First-principles data

In2Ga2N3As (No. 8), (010) facet, 5.1 Å film
functional: r2SCAN
conduction band minimum below the vacuum level: 4.51 eV

KO (Cmce), (110) surface, 9.6 Å film
functional: PBEsol
conduction band minimum below the vacuum level: 0.88 eV

Zr2TiO6 (P42/mnm), (001) surface, 14.1 Å film
functional: PBEsol
conduction band minimum below the vacuum level: 2.09 eV

HgIn2PbCl4 (No. 12), (010) facet, 10.8 Å film
functional: PBEsol
conduction band minimum below the vacuum level: 3.57 eV

Sn2PtS5Se, neutral Sn vacancy (V(Sn)) (next to 5 S and 1 Se) in a sheet, 27-atom cell
functional: PBEsol
remark: doubtful
conduction band minimum below the vacuum level: 5.56 eV

BaPbF6 (No. 148), (11-20) facet, 11.1 Å film
functional: sX-LDA
conduction band minimum below the vacuum level: 6.10 eV

ordered SnSe1.5S0.5, ultrathin sheet
functional: PBEsol
conduction band minimum below the vacuum level: 5.37 eV

Pb4SnSe4Te (Cm), (010) surface, 4.3 Å film
functional: PBEsol
conduction band minimum below the vacuum level: 3.38 eV

KAuI4 (No. 14), (001) facet, 20.3 Å film
functional: r2SCAN
conduction band minimum below the vacuum level: 5.06 eV

ordered In0.6Al0.4Sb (No. 119), (100) facet, 4.5 Å film
functional: r2SCAN
conduction band minimum below the vacuum level: 3.70 eV

ScSbSe2Te, ultrathin sheet
functional: PBEsol
remark: doubtful
conduction band minimum below the vacuum level: 3.92 eV

ZnS2C2O6F6 (R-3), sheet, 1 layer
functional: HSEsol
conduction band minimum below the vacuum level: 1.16 eV

ZrTeHI, sheet
functional: PBEsol
remark: doubtful
conduction band minimum below the vacuum level: 2.73 eV

ordered Rb2S0.5Se0.5 (No. 123), (101) facet, 13.5 Å film
functional: PBEsol
conduction band minimum below the vacuum level: 1.20 eV

CuC4N2H4Cl2, neutral C antisite on the N site (C(N)) in a sheet, 26-atom cell
functional: TASK
conduction band minimum below the vacuum level: 4.79 eV

K2CdSbH (No. 11), (100) facet, 21.2 Å film
functional: LDA
conduction band minimum below the vacuum level: 0.88 eV

ordered Hg0.25Zn0.75Te (No. 8), (010) facet, 6.5 Å film
functional: PBEsol
conduction band minimum below the vacuum level: 3.74 eV

Ba2MgBi2 (No. 36), (100) facet, 9.9 Å film
functional: r2SCAN
conduction band minimum below the vacuum level: 2.81 eV

CrBO4 (No. 82), (100) facet, 4.6 Å film
functional: MS1
conduction band minimum below the vacuum level: 6.47 eV

AgBi2S3F (No. 11), (010) facet, 7.9 Å film
functional: HSE06
conduction band minimum below the vacuum level: 3.60 eV

SrCaNF (No. 160), (11-20) facet, 9.0 Å film
functional: r2SCAN
conduction band minimum below the vacuum level: 1.68 eV

Ba4SbTe2Br (No. 139), (100) facet, 10.3 Å film
functional: HSE06
conduction band minimum below the vacuum level: 2.20 eV

WAlN2 (No. 156), (11-20) facet, 4.5 Å film
functional: HSE06
conduction band minimum below the vacuum level: 3.14 eV

La2Hf2O5Se2 (I4/mmm), (101) surface, 12.0 Å film
functional: HISS+SOC
conduction band minimum below the vacuum level: 1.69 eV